Simulation summary

| crystal | symmetry | system | method | remark | result |
|---|---|---|---|---|---|
| dissociation of adsorbed SiHI into adsorbed SiH and I on the Ni/Si-terminated NiSi(111) surface | - | - | rev-vdW-DF2 | - | Si-I bond length in the transition state (breaking bond) 2.90 Å; transition-state imaginary-mode wavenumber with immobile slab atoms, sign dropped 118 1/cm; net adsorbate charge at the transition state from Bader analysis -0.25 e; E$_{ZPE}$(TS) − E$_{ZPE}$(IS) -0.03 eV |
| the gas-phase dissociation Si(NH2)(OMe)3⁺ → Si(OMe)3⁺ + NH2 | - | - | ωB97M-V//ωB97X-D3(BJ) | not checked against measurements | ΔE$_{diss}$(0 K) 1.95 eV |
| wurtzite GaN | P6$_3$mc, #186 | Sb-for-Ga substitution (Sb$_{Ga}$), charge +1, spin 1/2, about C3v symmetry, nucleus: Ga with 4 N at 1.95 Å, 3.05 Å from the atom with the most spin | DD-PBE0 on HSE06 geometries | - | ⁶⁹Ga quadrupolar coupling constant C$_Q$ 1.56 MHz; local spin population from Voronoi analysis 0.002 electrons |
| anatase TiO$_2$ | I4$_1$/amd, #141 | Ce-for-Ti substitution (Ce$_{Ti}$) | DD-RSH-CAM | a further charge may be stable; not checked against measurements | lowest thermodynamically stable charge state 0.00 e |
| the gas-phase reaction SiH3(NEtMe) → SiH2 + HNEtMe | - | - | ωB97M(2)//PBE0-D3(BJ) | not checked against measurements | ΔH‡ (298 K), one step 276.9 kJ/mol |
| zincblende InP | F$\bar{4}$3m, #216 | B at an interstitial site (B$_{i}$), in the lowest form on its migration path | DFT-r2SCAN | a rival form or path lies close; this method missed its lab check | lowest of the three principal elastic dipole components, charge +1, Fermi level pinned to the VBM (positive = lattice dilation) 6.9 eV; intermediate principal value of the force dipole tensor (elastic dipole, positive for dilation of the crystal) in the +1 charge state, E$_F$ at the valence band top 6.9 eV; largest principal value of the elastic dipole tensor in charge state +1 with the Fermi level at the VBM (positive for lattice expansion) 12.6 eV |
| Ru | P6$_3$/mmc, #194 | in compression along [2-1-10], other stresses relaxed | DFT-r2SCAN | - | elastic strain energy per atom under a compressive strain of 12% 456.0 meV atom⁻¹ |
| one added water molecule (whole or as two hydroxyls) in amorphous Ga-Zn oxide (Ga:Zn = 1:1) | - | at a site beside a void where it rests at charge 0 as two hydroxyls, with O bonded to Ga at 1.85 Å, Zn at 1.99 Å, Zn at 2.49 Å, and O bonded to Ga at 1.98 Å, Zn at 2.01 Å, Zn at 2.09 Å, Fermi level at the conduction band minimum, against water vapour | DD-PBE0 | a learned potential made the glass; not checked against measurements, and a related check on crystals missed; without dispersion; one site in one model; includes a lasting rearrangement of the glass | E$_{form}$, charge state 0 -0.85 eV |
| Si2N2O | Cmc21 | C on N's site next to interstitial H, charge -1, spin 1/2, about C1 symmetry, nucleus: Si with 1 O at 1.64 Å, 3 N at 1.74 to 1.84 Å and 1 H at 1.80 Å, 1.8 Å from the atom with the most spin | PBEsol on HSE06 geometries | this charge is never the stable one; the isotropic part lacks core polarization | ²⁹Si a$_{iso}$ -84.6 MHz; axial spin-dipolar term b of the ²⁹Si A-tensor (A∥ = a$_{iso}$ + 2b) -13.0 MHz |
| free-standing ZrO$_2$ slab (parent phase: antipolar orthorhombic Pbca, orientation: (001), cation layers: 5) | - | indexed on a 10.1 × 5.3 × 5.1 Å cell, bare | r²SCAN+rVV10 | not checked against measurements | cation sublattice layer spacing L1–L2 (L1 at the surface, both faces averaged) 2.503 Å; cation sublattice layer spacing L2–L3 (L1 at the surface, both faces averaged) 2.543 Å |
| vacuum-separated Hf$_{0.5}$Zr$_{0.5}$O$_2$ (110) slab containing 8 cation planes and constructed from the non-centrosymmetric orthorhombic structure (space group Pca2_1) | - | polar axis c, Hf and Zr in alternate planes, 1×2 cell, bare | r²SCAN+rVV10 | not checked against measurements | relative polar displacement (film center/bulk, along P$_{bulk}$) 97 %; in-plane polar displacement of cations relative to anions at the film centre (magnitude) 0.281 Å; abs. OOP polar displacement, cations vs. anions, film center 0.000 Å |
| interstitial F in amorphous In-Ga-Zn oxide (In:Ga:Zn = 2:1:3) | - | at a site where it rests at charge -1 as a fluoride ion, with F bonded to Zn at 2.13 Å, Zn at 2.21 Å, In at 2.21 Å, Fermi level at the conduction band minimum, against ½F2 | DFT-r2SCAN | a learned potential made the glass; not checked against measurements; one site in one model | E$_{form}$, charge state -1 -3.20 eV |
| an isolated pair of neutral Mo and Pd atoms | - | lowest electronic state found, spin-unrestricted | scalar-relativistic r²SCAN | - | ⟨S²⟩(R = 0.3 Å) 0.00; ⟨S²⟩(R = 0.35 Å) 2.02; ⟨S²⟩(R = 0.4 Å) 0.00; ⟨S²⟩(R = 0.45 Å) 2.28; ⟨S²⟩(R = 0.5 Å) 12; ⟨S²⟩(R = 0.6 Å) 6.27 |
| α-quartz SiO$_2$ | - | C-for-Si substitution complexed with a P-for-Si substitution (C$_{Si}$–P$_{Si}$), charge 0, spin 1/2, about C1 symmetry, nucleus: C with 3 O at 1.35 to 1.37 Å, part of the defect and with the most spin | r²SCAN on HSE06 geometries | this charge is never the stable one; in a test radical the isotropic part was over 25% off the all-electron value | isotropic HFCC for ¹³C 533 MHz; b(¹³C) (where A∥ = a + 2b) 74.1 MHz |
| regular Si-Si bond with added 2 H near the interface of nitrided SiO2 on Si(001) | - | 1.2 Å into the Si from interface 1 | DFT-r2SCAN | one site in one model; this method missed its lab check | r(Si-H) at charge 0 1.502 Å; harmonic Si-H stretch wavenumber, charge state 0 2085 1/cm; anharmonic silicon-hydrogen stretching wavenumber, charge 0 2003 1/cm; harmonic ω(Si-D) at charge state 0 1500 1/cm; anharmonic fundamental Si–²H stretch wavenumber, charge state 0 1458 1/cm |
| polar orthorhombic (Pca21) ZrO2 with Ga on 6.25% of the cation sites and F on 3.12% of the anion sites | - | stress-free, one quasi-random Zr30Ga2O62F2 cell | DFT (LDA) | not checked against measurements | polycrystalline bulk modulus in the Hill approximation 212 GPa; VRH shear modulus 99 GPa |